{"formula": "LuCuO2", "sg": "R-3m", "xc": "r2SCAN+rVV10", "net moment [μB per atom]": 0.00}
{"formula": "strontium stannate", "sg": "P63/mmc", "xc": "r2SCAN", "net moment [μB per atom]": 0.00}
{"formula": "InGeTe3", "sg": "P-31m", "case": "(10-13) surface plane", "xc": "r2SCAN+rVV10", "surface energy [J/m²]": 0.24}
{"formula": "Ag2In2SeS3", "sg": "C2", "xc": "r2SCAN+rVV10", "volume [Å³ per atom]": 25.0}
{"formula": "Fe5CoAl6", "sg": "P2/m", "xc": "r2SCAN", "shear modulus [GPa]": 76, "Young's modulus [GPa]": 187}
{"formula": "Al4C2SeS", "sg": "I-4", "xc": "r2SCAN, without spin-orbit coupling, over all directions", "mean electron mass [electron masses]": 0.33}
{"formula": "Nb2RhGa3", "sg": "P63/mmc", "xc": "r2SCAN", "bulk modulus [GPa]": 184}
{"formula": "Hf4TaN4", "sg": "I4/m", "case": "(310) surface plane", "xc": "r2SCAN", "surface energy [J/m²]": 1.84}
{"formula": "Zr2TaCo2", "sg": "Immm", "xc": "revTPSS", "net moment [μB per atom]": 0.00}
{"formula": "VCo2Ni", "sg": "P4/mmm", "xc": "r2SCAN", "shear modulus [GPa]": 131, "Young's modulus [GPa]": 324}
{"formula": "PtGaO4", "sg": "Cmmm", "xc": "r2SCAN", "shear modulus [GPa]": 88, "Young's modulus [GPa]": 232}
{"formula": "Zr3O2", "sg": "R-3c", "case": "(10-11) surface plane", "xc": "r2SCAN", "surface energy [J/m²]": 1.77}
{"formula": "Cs2NaSbCl6 double perovskite", "sg": "Fm-3m", "case": "(331) surface", "xc": "r2SCAN+rVV10", "remark": "perhaps lowered by a distortion", "surface energy [J/m²]": 0.32}
{"formula": "Sr15SnGe16O48", "sg": "I4mm", "xc": "r2SCANh", "calculated band gap [eV]": 1.32}
{"formula": "Ti3PdAl4", "sg": "P4/mmm", "xc": "r2SCAN", "bulk modulus [GPa]": 130}
{"formula": "Li2SrPbO4", "sg": "I-42m", "xc": "HSE06", "calculated least direct gap [eV]": 3.09, "calculated band gap with spin-orbit coupling [eV]": 3.08}